Calculated properties

Formula	Space group	Case	Method	Remark	Result
monoclinic hafnium dioxide	P2$_{1}$/c	Zr$_{Hf}$-O$_{i}$ complex, defect charge of -2	r²SCAN	such values missed their lab check, which had only other elements; the frozen core may make Hf's shifts 10 to 20% too large	initial-state Hf 4f BE shift vs. pristine bulk (one atom, 2.6 Å from defect center) -0.57 eV; initial-state Hf 4f BE shift vs. pristine bulk (one atom, 3.1 Å from defect center) -0.48 eV
hafnon (hafnium(IV) silicate)	-	P$_{Si}$, defect charge of +1	r²SCAN	such values missed their lab check, which had only other elements; the frozen core may make Hf's shifts 10 to 20% too large	mean initial-state Hf 4f binding energy shift of 2 atoms at 3.0 Å from the defect centre, relative to the pristine crystal 0.46 eV; mean initial-state Hf 4f binding energy shift of 2 atoms at 3.7 Å from the defect centre, relative to the pristine crystal 0.41 eV
HfZrO4	Pc	Mg on Hf's site next to a vacancy of O, polar orthorhombic phase, Hf and Zr in alternate (001) planes, charge -2, on the O site with 2 Hf at 2.13 to 2.25 Å and 2 Zr at 2.13 to 2.26 Å	r²SCAN	such values missed their lab check, which had only other elements; the frozen core may make Hf's shifts 10 to 20% too large	initial-state Hf 4f BE shift vs. pristine bulk (one atom, 2.7 Å from defect center) -0.75 eV